Compound  Symmetry  System  Functional  Remark  Result
hydroxylated wurtzite ZnO(0001), with 5.6 bridging OH per nm²  -  surface Zn atom (bonded to 3 O, and to O of the adsorbate; 1.4 Å below the adsorbate-free surface's top heavy atom) beside the adsorbed product of the step O-SnMe(NMe2)2* + H2O → O-SnMe(NMe2)(OH)* + HNMe2 (earlier: SnMe(NMe2)3 binds at O-H and loses NMe2 as HNMe2), coverage 0.92 per nm²  r2SCAN ΔSCF on r2SCAN+rVV10 geometries  its lab check passed, but had no case like this; the slab has an unscreened polarization field; the slab's own field lowers the top's lines by roughly 0.2 eV against the substrate's; its calibration, in a metal, may not carry over; the product may have lower forms  EB(Zn 2p3/2) (adsorbate-free surface E_vac = 0, calibrated to one experimental line) 1024.17 eV
Al  Fm-3m  F_Al–F_Al pair (both F atoms off-center), 108-site supercell, 2.28 Å apart on lattice sites 4.88 Å apart, 2 shared host neighbours, each F beside 3 Al  PBEsol on rescaled r2SCAN geometries  the same calculation in r2SCAN missed its lab check on indium's pairs in Cu and Ag; may include binding to the vacancy beside F; the interaction reaches far, so further shells and periodic images may matter  binding energy of the complex (positive if association is favoured) 0.314 eV
amorphous In-Ga-Zn oxide (In:Ga:Zn = 2:3:1)  -  O atom (bonded to 1 In, 2 Ga and 1 Zn; 2.79 Å from the defect) at an O vacancy (charge +2; the missing O was bonded to 1 In and 2 Ga; nearest metals Ga at 2.3 Å, Ga at 2.4 Å, In at 2.6 Å, Zn at 2.8 Å and Ga at 3.1 Å)  LAK on r2SCAN geometries  such values missed their lab check; a learned potential made the glass; includes a lasting rearrangement of the glass  electric quadrupole coupling constant C_Q of the O-17 nucleus -1.88 MHz
amorphous In-Zn mixed oxide with a molar In-to-Zn ratio of 5:1  -  O atom (bonded to 3 In and 1 Zn; 3.44 Å from the defect) at interstitial H (charge +1; as a hydroxyl; nearest metals In at 2.6 Å, In at 2.7 Å, In at 2.8 Å, In at 2.9 Å and In at 3.0 Å)  r2SCAN  not checked against measurements; a learned potential made the glass; without the cell's charged background, about 0.2 eV higher per unit of positive charge; with the core hole its sign may differ  initial-state O 1s core-level binding energy shift relative to the O average in the defect-free film -0.20 eV; initial-state O 1s core-level shift (CLS) from the same atom's binding energy in the pristine structure 0.04 eV
amorphous In-Ga oxide (In:Ga = 2:1)  -  Ga atom (bonded to 5 O; 3.14 Å from the defect) at interstitial H (charge -1; as H on metal; nearest metals Ga at 1.7 Å, In at 2.2 Å, In at 2.8 Å, Ga at 2.9 Å and Ga at 3.1 Å)  r2SCAN  not checked against measurements; a learned potential made the glass; the structure isn't a minimum in HSE06; usually not the lowest form at this charge; without the cell's charged background, about 0.2 eV higher per unit of positive charge; with the core hole its sign may differ  initial-state Ga 1s core-level binding energy shift relative to the Ga average in the defect-free film -0.05 eV; initial-state Ga 1s core-level shift (CLS) from the same atom's binding energy in the pristine structure 0.15 eV
reaction Ta(NH3)Cp(CO)2* → Ta(NH2)Cp(CO)2* + H* on N-terminated ε-TaN(10-11)  -  -  harmonic transition-state theory on r2SCAN+rVV10//rev-vdW-DF2  the same calculation in rev-vdW-DF2 missed its lab check on barriers; a bond is so stretched that an adsorbate may be little more than its pieces; a pose with a barely broken bond is lower  log10 k_fwd (s⁻¹) at 200 °C 6.3; log10 k_fwd (s⁻¹) at 300 °C 7.4; log10 k_fwd (s⁻¹) at 400 °C 8.1
α-Al2O3  -  Au-on-Al substitution, spin state with total moment 2 μB for defect charge 0 and 1 μB for defect charge -1  HSE06  -  ε(0/-) − Ev 3.68 eV; Ec − ε(0/-) 4.43 eV
amorphous SiO2 with 4.1 OH per nm²  -  band of the O-H stretch of OH bonded to Si (one mode per cell) at the reacting site after the step O-H* + (O)2Hf(C5H5)(NMe2)* → (O)3Hf(C5H5)* + HNMe2 (earlier: HfCp(NMe2)3 binds at O-H and loses NMe2 as HNMe2, then the grafted group loses NMe2 as HNMe2 to another O-H), 1.5 nm² cell  rev-vdW-DF2  such values missed their lab check in r2SCAN+rVV10; one small patch, and a learned potential made the glass; the product may have lower forms  harmonic normal-mode frequency 3690 cm^-1
β-Si3N4(0001) with 6.0 OH and 6.0 NH per nm²  -  C atom (bonded to 3 H and Al; one of 2 alike) of intact adsorbed AlMe2Cl, coverage 0.67 per nm²  HSE06 ΔSCF on r2SCAN+rVV10 geometries  its lab check passed, but had no case like this; the surface is metastable, as it has a lower form; a bond of the surface opens  EB(C 1s) (adsorbate-free surface E_vac = 0, calibrated to one experimental line) 287.95 eV
isolated Bi adatom on a 1T-ZrS2 monolayer  -  -  transition-state theory on r2SCAN+rVV10  this method missed its lab check on barriers; may depend on the cell and k-mesh; the prefactor is assumed, and may be tenfold off; only a scale, as the barrier is under 3 kT  hopping rate per path in the easiest direction at 400 °C 9e+11 s⁻¹
ScAl  Pm-3m  Sn-on-Al substitution, element-rich limits at μi = μi(pure element) or where a vacancy formation energy reaches zero, other compounds neglected  r2SCAN  not checked against measurements  defect formation energy of dissolved Sn, Sc-rich chemical potentials, bulk Sn reference -0.91 eV; defect formation energy of dissolved Sn, Al-rich chemical potentials, bulk Sn reference 0.07 eV
nitrogen on the oxygen site near the interface of a-Al2O3 on a-InGaZnO4  -  distance from interface 1 into the amorphous InGaZnO4: 6.5 Å  HISS  one site in one model; shallow levels aren't counted; includes a wider rearrangement of the stack; a lower state of another sort isn't counted; its depth differs with its charge  stable charge state at the a-InGaZnO4 VBM 7 e
4H-SiC  -  N interstitial complexed with a Ti-on-Si substitution, ground-state structure at each charge state q  r2SCAN  not checked against measurements  algebraically smallest eigenvalue of Pij, the elastic dipole tensor, in the 0 charge state (positive if the crystal expands) 8.6 eV; second-largest principal component of the elastic dipole tensor for charge state 0 (positive if the defect expands the lattice) 18.2 eV; maximum eigenvalue of the elastic dipole tensor Pij for q = 0 (positive = expansive) 37.3 eV
amorphous Ga-Zn mixed oxide with a molar Ga-to-Zn ratio of 1:5  -  O atom (neighbours Zn at 1.84 Å (which has 4 O), Zn at 1.88 Å (4 O), Zn at 1.89 Å (4 O); 3.08 Å from the defect) at an O vacancy holding two H (charge 0; as two H on metals; the missing O was bonded to 4 Zn; nearest metals Zn at 2.0 Å, Zn at 2.1 Å, Zn at 2.4 Å, Zn at 2.8 Å and Zn at 2.9 Å)  r2SCAN ΔSCF  not checked against measurements; a learned potential made the glass; includes a lasting rearrangement of the glass  ΔBE(O 1s) relative to the O mean in the defect-free film -0.84 eV
Ru(0001), with a full layer of H in fcc hollows  -  N atom (in C16H40N4Ta, which has no bond to the surface; bonded to 2 C and Ta; one of 2 alike) of reacted Ta(NtBu)(NEt2)3 (turned into C16H40N4Ta (with H from the slab, with no bond to the surface)), coverage 0.63 per nm²  PBEsol ΔSCF on r2SCAN+rVV10 geometries  its lab check passed, but had no case like this; other products may be lower; the hole is probably overscreened in this small cell; a charge-transfer final state, so the main line may lie higher  EB(N 1s) (EF = 0, calibrated to one experimental line) 398.88 eV
C  Fd-3m  O_C at the (111) intrinsic stacking fault, q = 0  HSE06 on r2SCAN geometries (VASP)  not checked against measurements  E_seg at the site nearest the fault plane, negative for binding -1.142 eV